Calculated properties

formula & space group & case & functional & remark & result \\
\hline
Ta(CH3)(NH)Cl2* + H* → Ta(NH)Cl2* + CH4* on the N-terminated ε-TaN(10-11) surface & - & - & rev-vdW-DF2 & this method missed its lab check; the barrier may be far too high, as the path may not begin at the reactant's lowest pose & E_act vs. separately adsorbed reactants 1.47 eV \\
amorphous In-Ga-Zn oxide (In:Ga:Zn = 1:1:2) & - & O atom (bonded to 2 Ga and 1 Zn; 3.90 Å from the defect) at interstitial H (charge +1; as a hydroxyl; nearest metals Ga at 2.3 Å, Zn at 2.4 Å, Zn at 2.5 Å, Zn at 2.6 Å and In at 3.1 Å) & HSE06 on r2SCAN geometries & such values missed their lab check; a learned potential made the glass; the sign means little, as η is near 1 & ¹⁷O quadrupolar coupling constant C_Q 3.82 MHz \\
free-standing brookite TiO2 nanosheet with (100) faces and 2 cation layers & - & Miller indices referred to a 9.2 × 5.4 × 5.1 Å cell, clean surface & LDA on r2SCAN+rVV10 geometries & not checked against measurements; the film left that phase as it relaxed, and what it became depends on the search & slab energy in excess of the bulk crystal divided by the total area of both surfaces 0.918 J m-2; magnitude of the vacuum-level step across the film 0.00 eV \\
partially F-substituted Si(100)-(2×1) with one OH and one H per dimer and all OH on the same side of the row, 0.8 OH nm⁻² exchanged for F & - & 1.18 nm^2 surface supercell & r2SCAN+rVV10 & from a provisional projection & pre-modification mean ICOHP of the Si-Si back bonds that survive, at surface Si that becomes bonded to 1 added F -5.41 eV; mean ICOHP per intact Si–Si back bond in the modified surface, surface Si carrying 1 added F -5.48 eV \\
gas-phase dissociation SiMe2F → SiMe2 + F & - & - & ωB97M-V//ωB97X-D3(BJ) & not checked against measurements & bond dissociation energy at 0 K 5.38 eV \\
formation of the Te(CF3)⁺/H⁻ ion pair in electron collisions with free TeH(CF3) molecules & - & - & r2SCAN-D4//ωB97X-D3(BJ) & not checked against measurements & thermochemical threshold E_th(0 K) 11.18 eV \\
InP (F-43m) with Te on 6.25% of the P sites (1.2×10²¹ cm⁻³) & - & periodic array of neutral dopants, at the undoped r2SCAN+rVV10 lattice, no spin-orbit coupling & LAK on r2SCAN geometries & not checked against measurements & ratio of free-electron concentration to dopant concentration 1 \\
wurtzite GaN & P63mc & P migration by the interstitial mechanism, path: the lowest for long-range travel within one plane, charge +3 & PBEsol & not checked against measurements & migration barrier 1.07 eV; activation volume for migration (positive when the barrier increases with pressure) 2.1 Å³; ∂E_m/∂ε_biax in the (001) plane, tensile strain positive -249 meV/%; minimum strain derivative of the migration barrier over orientations, uniaxial stress along [100] (tensile strain positive) -149 meV/%; largest (most positive) strain coefficient of the migration energy among orientations, under uniaxial tension along [100] -43 meV/% \\
MoSi2(112) (tetragonal, Si termination) with Cl on one top-plane Si site & - & off-site relaxation of Cl & rev-vdW-DF2 & this method missed its lab check on pure metals & ΔE for host + HCl(g) → host with Cl replacing one Si + ½ H2(g) + Si(s) -0.28 eV; segregation energy E_seg with respect to the same type of site at a depth of 4.4 Å (negative if this site is favoured) -3.80 eV \\
amorphous In-Ga-Zn-O (In:Ga:Zn = 5:1:3) & - & O atom (bonded to 1 Ga and 2 Zn at 1.82 to 2.00 Å), melt-quench model no. 4, without defects & r2SCAN with semicore states & such values missed their lab check; a learned potential made the glass & ¹⁷O quadrupolar coupling constant C_Q 4.47 MHz \\
gas-phase reaction PtF5 → PtF4 + F & - & - & a collision-limit estimate on CCSD(T)//PBE0-D3(BJ) with Lindemann falloff & not checked against measurements; the program warned about an electronic state; spin-orbit coupling is treated only roughly & decadic logarithm of the maximum rate coefficient in s⁻¹ at 300 °C in 100 Pa of N2 0.7 \\
β-ZrF4(100) + 1 ZrF4 unit & - & reaction Zr* + F* + H(Me2amd)(g) → Zr(Me2amd)* + HF(g) (Me2amd = N,N'-dimethylacetamidinate) at the added Zr atom (originally bonded to 6 F), 1.54 nm^2 surface supercell & ωB97M-V//r2SCAN+rVV10 & not checked against measurements & reaction energy of the ligand's uptake -0.51 eV \\